Computed values

A hydroxyl's H at interstitial H (charge +1) in amorphous oxide with a metal composition of In:Ga:Zn = 10:1:1 was studied in LAK on r²SCAN geometries (remark: such values missed their lab check, which had only other elements; a learned potential made the glass; some sites aren't minima in HSE06; some sites include a lasting rearrangement of the glass), where its size of the quadrupole coupling C_Q of ²H (mean over the 7 sites where its O is bonded to 3 In) equals 0.226 MHz. Within r²SCAN with a full core hole, an O atom (neighbours Zn at 1.90 Å (which has 4 O), Zn at 1.98 Å (4 O), In at 2.13 Å (5 O), In at 2.57 Å (6 O)) in amorphous In-Zn-O with In:Zn = 1:3 (pristine structure from quench run 3, 1 eV line broadening, absolute energy scale set by the measured peak of ZnO) (remark: such values missed their lab check; a learned potential made the glass) is found to have an O K-edge absorption threshold (taken at a cross-section of 0.25 Mb) of 531.75 eV, an absorption-weighted mean photon energy ⟨E⟩ at the O K edge from 528 to 548 eV of 538.24 eV, an O K-edge NEXAFS peak position (1st of 2) of 534.1 eV and a hν at the 2nd of 2 O K-edge absorption maxima of 543.2 eV. Within r²SCAN-D4//ωB97X-D3(BJ), gaseous SiH2(NsBu2) (name: (di-sec-butylamido)dihydridosilicon) (remark: not checked against measurements) is found to have an ionization energy without geometry relaxation of 6.66 eV, an adiabatic ionisation potential (AIP) of 6.04 eV, an EA_vert of 0.23 eV, an adiabatic electron affinity EA_ad of 1.04 eV and an anion VDE of 1.77 eV. A La_Hf-H_i pair in ZrHfO4 in Pc (polar orthorhombic phase, Hf and Zr in alternate (001) planes, charge 0, C1 symmetry, atom: the defect's H, with 1 O, 1 Zr, 1 Hf and 1 La as neighbours) was studied in r2SCAN meta-GGA, where its d(H···O) to the closest acceptor that O–H points towards equals 1.93 Å, its O···O distance to the nearest acceptor that the O–H bond points toward equals 2.65 Å and its ∠O–H···O (nearest acceptor faced by O–H) equals 129 degrees.